Calculated properties

Calculations on the F-transfer step from adsorbed SiF3 to the Ir(211) surface, SiF3* → SiF2* + F* with optB88-vdW//rev-vdW-DF2 (remark: not checked against measurements) yield a reaction energy for separately adsorbed reactants and products of 0.47 eV.
With RPBE ΔSCF on r²SCAN+rVV10 geometries, we obtain for a C atom (bonded to H and 2 C; one of 2 alike) of intact adsorbed MgCp2 on bare C54-TiSi2(001) (coverage 0.64 per nm²) (remark: not checked against measurements; the thin slab distorts; the surface is metastable, as it has a lower form; partly dissociated, with a bond stretched by over 18%) a core-level C 1s binding-energy shift (relative to C bonded to H, 2 C and Mg in gaseous MgCp2, after adding the adsorbate-free surface's work function) of -2.00 eV.
Calculations on a surface O atom (bonded to 2 Hf, and to Al of the adsorbate; accepting an H bond from O; 0.6 Å below the adsorbate-free surface's top heavy atom) beside intact adsorbed AlEt3 on hydroxylated monoclinic HfO2(-111), with 2.3 terminal OH and 2.3 bridging OH per nm² (coverage 0.76 per nm²) with r²SCAN ΔSCF on r²SCAN+rVV10 geometries (remark: its lab check passed, but had no case like this; a bond of the surface opens) yield an O 1s binding energy (referenced to the vacuum level of the adsorbate-free surface, calibrated to one measured line) of 535.32 eV, a binding energy offset of the oxygen 1s photoemission peak from the substrate's own peak of 0.12 eV, an initial-state part of BE(O 1s) − BE(substrate O 1s) of -0.19 eV and an O 1s final-state shift vs. the substrate line of 0.31 eV.
Calculations on OH⁻-induced Si–N scission of Si(OSiH3)(NH2)2-NHSiH3 (SiON cluster model) in water (explicit solvation by 3 further H2O, 1 mol dm⁻³ etchant, by an associative mechanism) with B3LYP-D4/C-PCM (remark: this method missed its lab check; ωB97M-V's Si-N barriers are far below those from measured etch rates) yield a G(top) − G(bottom) at 25 °C for the two points that set the ωB97M-V barrier of 60.1 kJ/mol.
With r²SCAN, we obtain for Sb replacing C at the coherent twin interface with (111) twin plane in C (Fd-3m) (charge state +1) (remark: not checked against measurements) an E_seg at the site nearest the fault plane, negative for binding of -0.459 eV.
With HISS, we obtain for Va_Si in Hf1 O4 Si1 (I41/amd) (total magnetization (μB): 2 for q = 0, 1 for q = -1) (remark: the same atoms are lower as another defect; such values missed their lab check) a reorganisation energy λ for q = 0, starting at the q = -1 equilibrium geometry of 1.53 eV, an electron–phonon coupling strength (Huang–Rhys factor) in charge state 0, from the geometry of charge state -1 of 45, a ħω_eff, charge state q = 0, along the 0/-1 configuration coordinate of 29 meV, a reorganisation energy λ for q = -1, starting at the q = 0 equilibrium geometry of 1.77 eV, an electron–phonon coupling strength (Huang–Rhys factor) in charge state -1, from the geometry of charge state 0 of 44 and a ħω_eff, charge state q = -1, along the 0/-1 configuration coordinate of 36 meV.
With CCSD(T)//ωB97X-D3(BJ), we obtain for V(OH)2 → V(OH) + OH (gas phase) (remark: not checked against measurements) a bond strength (BDE, 0 K) of 5.42 eV.
Calculations on a freestanding Hf0.5Zr0.5O2 membrane with (110) faces and 8 cation layers, derived from the polar oIII polymorph (Pca2_1) (P ∥ c, alternating Hf/Zr planes, ε_biaxial = +1.5%, clean) with one-shot HSE06 on r²SCAN+rVV10 orbitals and geometries (remark: this method missed its lab check; the k-mesh can miss a band edge) yield an ionisation energy I from bulk Ev (mean of top and bottom faces) of 6.91 eV.
Calculations on perovskite CaTiO3 with 2 Ta substituting for Ti and 1 Ca vacancy per 8 formula units (minimum-energy configuration among those examined, symmetry P1, at zero applied stress) with PBEsol (remark: not checked against measurements) yield a lowest optical phonon frequency at q = 0 (39-atom cell, no non-analytic correction) of 74 1/cm and a highest optical phonon frequency at q = 0 (39-atom cell, no non-analytical correction) of 850 1/cm.
With PBE0-D3(BJ)//ωB97X-D3(BJ), we obtain for the gas-phase dissociative ionization e⁻ + SeMe → Se⁺ + CH3 + 2 e⁻ (remark: not checked against measurements) a reaction threshold energy from thermochemistry at 0 K of 12.46 eV.
Calculations on the gas-phase dissociative electron attachment e⁻ + InMe2(NiPr2) → InMe2⁻ + NiPr2 with ωB97M-V//ωB97X-D3(BJ) (remark: not checked against measurements) yield a reaction threshold energy from thermochemistry at 0 K of 1.46 eV.
With ωB97X-D3(BJ), we obtain for the reactant complex of the gas-phase reaction CH3C(O)OH + Si(NH2)4 → NH3 + Si(NH2)3(OC(O)(CH3)) (singlet; second reactant: a molecular model of an amino group; surface modeled: silicon nitride) a Si-O bond distance (bond that forms during the reaction) of 3.61 angstrom and a Mayer bond index of the Si-O bond that the reaction creates of 0.00.
With LDA on r²SCAN+rVV10 geometries, we obtain for a free-standing (110) film of 5 cation layers cut from zinc blende (F-43m) GaN (4.5 x 4.5 x 4.5 Å reference cell for hkl, uncovered surfaces) (remark: not checked against measurements) a surface formation energy (mean of both faces) of 2.13 J m-2, a relative energy (bulk P63mc wurtzite taken as zero) of 773.6 meV per cation, an energy of the crystal that it was cut from relative to the bulk wurtzite (P63mc) phase of 11.4 meV per cation and a vacuum-level difference ΔE_vac between the two sides (absolute value) of 0.00 eV.
With r²SCAN+rVV10, we obtain for the reaction [C6H5N]H* + HfCl4 → [C6H5N]HfCl3* + HCl at a full inhibitor layer of aniline (bound by aniline → C6H6N* + H*; 1.4 per nm²), less one molecule per cell, on dried amorphous SiO2 with 1.4 × 10¹⁴ free OH/cm² and strained, exposed surface Si (1.45 nm² surface unit cell) (remark: not checked against measurements; an unconfirmed saddle; one patch of a glass that a learned potential made; the slab has a lower form) a ΔE‡ relative to the separated reactants of 0.38 eV and an energy barrier with respect to the adsorbed state of 1.83 eV.
Calculations on C2H6 adspecies on the Si termination of NiSi2(111) with detailed balance with unit sticking on rev-vdW-DF2 (remark: this method missed its lab check on binding energies) yield a log10 k_des (s⁻¹) at 200 °C of 12.1, a log10 k_des (s⁻¹) at 300 °C of 12.3 and a log10 k_des (s⁻¹) at 400 °C of 12.4.
With ωB97M-V/C-PCM//B3LYP-D4, we obtain for the aqueous oxidation of the Ge-Si bond of GeH3-SiH3 (a cluster model of SiGe) by H2O2 (3 further explicit waters, etchant at 1 mol/L, multistep oxidation) (remark: this method missed its lab check) a Gibbs free energy of association of the separated reactants into the reactant complex at 25 °C of 31.9 kJ/mol, a ΔG of the pre-cleavage intermediate measured from the separated reactants at 25 °C of 112.8 kJ/mol, a Gibbs energy of the second transition state relative to the separated reactants (Ge-O forms, Ge-Si breaks, O-O breaks and H transfer, 25 °C) of 141.8 kJ/mol and a ΔG of the product complex vs. separated reactants (25 °C) of -394.9 kJ/mol.
With ωB97M(2)//PBE0-D3(BJ), we obtain for the gas-phase reaction Zr(NEtMe)4 + H2S → Zr(NEtMe)3(SH) + HNEtMe (remark: not checked against measurements; the barrier from the reactants' complex may be much higher) a single-step enthalpy of the transition state relative to separated reactants at 298 K of 4.0 kJ/mol.
Calculations on interstitial Ga in diamond cubic Si (Fd-3m) (charge +1) with r²SCAN (remark: such values missed their lab check; one k-point can split like atoms by about 0.3 eV; the frozen core may make Si's shifts 10 to 20% too large) yield a mean initial-state Si 2p binding energy shift of 4 atoms at 2.5 Å from the defect centre, relative to the pristine crystal of 0.71 eV, a mean initial-state Si 2p binding energy shift of 6 atoms at 2.8 Å from the defect centre, relative to the pristine crystal of 0.58 eV and a mean initial-state Si 2p binding energy shift of 5 atoms at 4.5 Å from the defect centre, relative to the pristine crystal of 0.28 eV.
With r²SCAN+rVV10, we obtain for the reaction TiCl3* → TiCl2* + Cl* (further dissociation; following TiCl4 → TiCl3* + Cl*; the grafted Ti is bonded to three Rh of the surface) on bare Rh(111) surface (surface cell area 0.99 nm²) (remark: not checked against measurements; r2SCAN+rVV10's magnetism here may be an artefact) a ΔE‡ of 0.09 eV and a ΔE‡_rev of 0.00 eV.
With transition-state theory on rev-vdW-DF2//r²SCAN+rVV10, we obtain for the reaction O-H* + SiH2(NEt2)2 → O-SiH2(NEt2)* + HNEt2 (first ligand exchange) on hydroxylated α-Al2O3 substrate, (0001) face, bridging OH site density 15.3 nm⁻² (surface cell area 1.37 nm²) (remark: r2SCAN+rVV10 missed its lab check on barriers) a log₁₀ of the first-order rate constant for reaction from the adsorbed state, in s⁻¹, at 100 °C of 6.0, a log₁₀ of the first-order rate constant for reaction from the adsorbed state, in s⁻¹, at 200 °C of 7.3, a log₁₀ of the first-order rate constant for reaction from the adsorbed state, in s⁻¹, at 300 °C of 8.1 and a log₁₀ of the first-order rate constant for reaction from the adsorbed state, in s⁻¹, at 400 °C of 8.6.
Calculations on the gas-phase oxidative-addition pathway from CuCl + CH3CH2I to Cu(C2H5)ClI with ωB97M-V//ωB97X-D3(BJ) yield a tunneling factor κ from the Eckart model at 100 °C for the triplet pathway's highest transition state of 1.1, a tunneling factor κ from the Eckart model at 200 °C for the triplet pathway's highest transition state of 1, a tunneling factor κ from the Eckart model at 300 °C for the triplet pathway's highest transition state of 1 and a tunneling factor κ from the Eckart model at 400 °C for the triplet pathway's highest transition state of 1.
Calculations on wurtzite AlN with 8.33% Zn and 8.33% Zr on the cation sublattice (zero stress, one Al40Zn4Zr4N48 special quasirandom structure (SQS)) with r²SCAN+rVV10 yield an average effective coordination number of N of 3.9 and an average bond length of N of 1.913 angstrom.
Calculations on tBuCOOH adsorbed on bare Co(0001) (coverage 1.19 per nm², intact) with rev-vdW-DF2 yield a shortest bond length between an O atom of the adsorbate and an Co atom of the surface of 2.01 angstrom.
With harmonic transition-state theory on optB88-vdW//rev-vdW-DF2, we obtain for the H-transfer step from adsorbed RuO3(OH) to the Ru(0001) surface, RuO3(OH)* → RuO4* + H* (remark: the same calculation in rev-vdW-DF2 missed its lab check on barriers) a lg(k_fwd/s⁻¹) at 200 °C of 4.5, a lg(k_fwd/s⁻¹) at 300 °C of 6.0, a lg(k_fwd/s⁻¹) at 400 °C of 7.0 and a lg(k_rev/s⁻¹) at 300 °C, site-normalised, unit coverages of 4.9.